Simulation summary

| crystal | case | method | remark | quadrupole coupling C_Q of ¹⁷O [MHz] |
|---|---|---|---|---|
| InGaZnO4 (amorphous, quench rate = 3 K/ps) | O atom (bonded to 2 Ga and 2 Zn; 3.98 Å from the defect) at interstitial H (charge -1; as a hydroxyl; nearest metals Ga at 2.3 Å, Ga at 2.5 Å, In at 2.7 Å, In at 2.9 Å and Ga at 2.9 Å) | HSE06 on r²SCAN geometries | such values missed their lab check; a learned potential made the glass; it may ionize in a larger cell; metals trap two of the electrons, and in HSE06 such forms are almost never as stable as charge +1; includes a lasting rearrangement of the glass | 3.53 |